Simulation summary

* monoclinic NbAm2ScO6 (P2_1/c): r2SCAN volume 13 Å³ per atom
* monoclinic PaRbOCl4 (C2/m): r²SCAN+rVV10 volume 27 Å³ per atom
* orthorhombic Rh3Ni3Nb2 (Pmmm): r2SCAN volume 13 Å³ per atom
* monoclinic NpCoSrO5 (C2/c): r²SCAN+U volume 15 Å³ per atom
* orthorhombic AgTeSe2 (Pmn2_1): r²SCAN+rVV10 volume 27 Å³ per atom
* orthorhombic Mo6WNb5 (Immm): r2SCAN volume 17 Å³ per atom
* PdPt4Au (P4/mmm): r2SCAN volume 16 Å³ per atom
* Ac2ClF5 (Immm): r2SCAN volume 19 Å³ per atom
* rhombohedral U3Tl3LiS8 (R-3m): r²SCAN+rVV10 volume 27 Å³ per atom
* orthorhombic Pd3IrV2 (Pmm2): r2SCAN volume 14 Å³ per atom
* tetragonal Pt14MnW (P4/mmm): r2SCAN volume 15 Å³ per atom
* C9H10N2O5 (P-1): r²SCAN+rVV10 volume 9 Å³ per atom
* rhombohedral Mo7V (R-3m): r2SCAN volume 15 Å³ per atom
* Yb3GaC (Pm-3m): r2SCAN volume 22 Å³ per atom
* monoclinic Pa2LiRb2Se6 (C2/m): r²SCAN+rVV10 volume 32 Å³ per atom
* orthorhombic strontium orthogermanate (Ama2): r2SCAN volume 16 Å³ per atom